Simulation summary

compound & case & theory & remark & smallest principal static dielectric constant ε$_s$,min & middle eigenvalue of the static dielectric tensor & largest principal component of the total (electronic + ionic) static dielectric tensor \\
\hline
perovskite-phase BaZrO$_3$ with La occupying 1 of the Ba sites and N occupying 1 of the O sites in 8 formula units & lowest-energy configuration found, zero stress, space group C2, pseudocubic axes a ≤ b ≤ c, single-domain response at 0 K and constant strain & r2SCAN+rVV10 with PBEsol's Born charges and ε∞ & this method missed its lab check; a very soft mode makes the permittivity uncertain along one axis; functionals disagree on whether it's polar & 45.9 & 50.1 & 82.5 \\
perovskite SrTiO$_3$ with 1 Sr replaced by Pb in a supercell of 8 formula units & stress-free, space group R3, pseudocubic axes a ≤ b ≤ c, single domain at 0 K and fixed strain & LDA & the same calculation in r2SCAN+rVV10 missed its lab check; a very soft mode makes the permittivity uncertain along one axis; the cell is polar, so this may be a frozen ferroelectric's response; omits the quantum motion that keeps real SrTiO3 non-polar & 250 & 342 & 342 \\
perovskite KTaO3 with 1 Nb for Ta in 8 formula units & stress-free, space group Pm-3m, pseudocubic axes a ≤ b ≤ c, single domain at 0 K and fixed strain & LDA & the same calculation in r2SCAN+rVV10 missed its lab check; functionals disagree on whether it's polar; the soft mode is very sensitive to the pseudopotentials & 412 & 412 & 412 \\
Ruddlesden-Popper Sr$_4$Ti$_3$O$_{10}$ supercell (2 f.u.) containing 1 La and 1 Na on the Sr sublattice & lowest-energy arrangement among those sampled, no residual stress, space group P1, a ≤ b on the ideal RP lattice, single domain, 0 K, constant-strain conditions & PBEsol & the same calculation in r2SCAN+rVV10 missed its lab check; the Ruddlesden-Popper cell can't hold tilts that may lower it; the cell is polar, so this may be a frozen ferroelectric's response & 27.8 & 135 & 160 \\